InGa₂SbBi₂ (P3m1) (+0.75% biaxial strain in the (0001) plane) was studied in vdW-DF-cx, where its density of states within about 0.2 eV of the Fermi energy equals 0.072 states/eV per atom, its strain energy equals 1.062 meV atom⁻¹ and its mean in-plane stress σ∥ (positive = tensile) equals 0.627 GPa.

Within MACE-MPA-0 (machine-learned potential), SnRuPb₂O₆ (C2/m) is found to have a VRH shear modulus G of 49.38 GPa, a Young's modulus E in the Hill approximation of 132.1 GPa, a νH of 0.338, a longitudinal wave speed cL in a polycrystal of 4.721 km/s, a polycrystalline shear wave velocity of 2.336 km/s and a Debye temperature from elastic wave velocities of 328.7 K.

Within PBE, Mn2BiBr (P3m1) is found to have a unit-cell parameter a of 4.191 Å, a lattice parameter c of 6.577 Å, a D_calc of 6.617 g/cc and a mean nearest-neighbor separation of 2.874 Å.

Within vdW-DF-cx, Al₂BN₃ (P3m1) (at 4 GPa) is found to have a direction-averaged hole mass mh (harmonic mean) of 0.819 m_0.

Pt₅La (P6/mmm) (+1.6% uniaxial strain along [1-100]) was studied in r2SCAN, where its average Poisson strain equals -0.492 %.

In the lab, unstrained ZnGa2S4 (defect chalcopyrite, I-4) shows a = 5.274, c = 10.44 Å (298 K, structure assignment uncertain) and a density of 3.8 g/cm³ (structure assignment uncertain). Within r2SCAN, defect chalcopyrite zinc thiogallate (I4̄) (-2% biaxial strain in the (001) plane) is found to have a unit-cell parameter a of 5.201 Å, a lattice parameter c of 10.59 Å, a D_calc of 3.863 g/cc, a mean nearest-neighbor separation of 2.286 Å, a minimum first-shell coordination distance d_min of Ga of 2.279 Å and a longest center-to-vertex distance in the Ga coordination polyhedron of 2.282 Å.

CrCdO₂ (P4/mmm) was studied in vdW-DF-C09 (remark: not the ground state), where its atomic volume equals 11.9 Å³ per atom.

KMgP (P4/nmm) was studied in LAK, where its atomic volume equals 24.6 Å³ per atom.

InGaNAs (R3m) was studied in PBE, where its compression modulus equals 63 GPa.

As measured, unstrained Te (P3121) has a band gap of 0.33 eV (298 K). trigonal Te (P3121) (+1.5% biaxial strain in the (10-10) plane) was studied in GW (G0W0 from PBE), where its theoretical direct band gap equals 0.382 eV.

Within PW91, NbRuRhCo (Pmmm) is found to have a density of states within about 0.2 eV of the Fermi energy of 0.887 states/eV per atom and an average Fermi velocity of 4.044 10⁵ m/s.

Within RPBE, NiCoMoTi (F4̄3m) (on the lattice of TiMoCoAl) is found to have a magnetic moment of 0.10 μB per atom.

Within PBE, a freestanding sheet of WTaS₄ (-0.75% uniaxial strain in its plane, at right angles to a shortest lattice vector) is found to have an electron work function of 5.78 eV.

InAl4Sb5 (R3m) was studied in PBEsol, where its atomic volume equals 30.3 Å³ per atom.

Pb3S2Te (I4/mmm) was studied in PET-OMat-S (machine-learned potential), where its atomic volume equals 30.1 Å³ per atom.

Within PBEsol, SnPbGe₂ (P4̄m2) is found to have a ΔEf of 0.15 eV/atom.